LDA gives SnSiGe$_{2}$ (space group #8) a mixing enthalpy with respect to P63mc SiGe and P63mc SnGe of 12.20 meV/atom.